DFT results

We ran DFT-PBE on Zr$_3$Sc in Pm$\bar{3}$m (shear strain of +3.38% between the [110] and [001] directions) and found that its mean distance to the nearest neighbour is 3.166 Å, its shortest distance from Sc to its first shell of neighbours is 3.166 Å and its longest distance from Sc to its first shell of neighbours is 3.242 Å.

We ran DFT-PBE on ordered CdSe$_{0.75}$S$_{0.25}$ in P$\bar{4}$3m (+1% equibiaxial strain in (001), other strain components zero) and found that its mean distance to the nearest neighbour is 2.642 Å, its shortest distance from Se to its first shell of neighbours is 2.695 Å and its longest distance from Se to its first shell of neighbours is 2.696 Å.

When ZrNb$_2$N$_3$ in P$\bar{6}$2m (lattice fixed to that of TaNb$_2$N$_3$) is calculated with DFT-PBE, the mean distance to the nearest neighbour is 2.194 Å and the mean distance from the Zr site to its 6 nearest neighbours is 2.253 Å.

When ordered Al$_{0.75}$Ga$_{0.25}$P in P$\bar{4}$3m (+1.6% equibiaxial strain in (111), other strain components zero) is calculated with DFT-PBE, the mean distance to the nearest neighbour is 2.397 Å, the shortest distance from P to its first shell of neighbours is 2.394 Å and the longest distance from P to its first shell of neighbours is 2.422 Å.

When rhombohedral CsGeBr$_3$ in R3m (shear strain of +0.75% between the [0001] and [11$\bar{2}$0] directions) is calculated with DFT-PBEsol, the mean distance to the nearest neighbour is 2.869 Å, the shortest distance from Ge to its first shell of neighbours is 2.613 Å and the longest distance from Ge to its first shell of neighbours is 2.900 Å.

When PbGe in F$\bar{4}$3m (lattice fixed to that of SnGe) is calculated with DFT (r2SCAN), the mean distance to the nearest neighbour is 2.653 Å and the mean distance from the Pb site to its 4 nearest neighbours is 2.653 Å.

We ran DFT-PBEsol on ordered InSe$_{0.75}$S$_{0.25}$ in Pm$\bar{3}$m (+3% [111] uniaxial strain, lateral dimensions fixed) and found that its mean distance to the nearest neighbour is 2.911 Å, its shortest distance from S to its first shell of neighbours is 2.911 Å and its longest distance from S to its first shell of neighbours is 2.911 Å.

We ran PBE+D3(BJ) on ZrTe$_2$ in P$\bar{3}$m1 (lattice fixed to that of RhTe$_2$) and found that its mean distance to the nearest neighbour is 2.750 Å and its mean distance from the Zr site to its 6 nearest neighbours is 2.750 Å.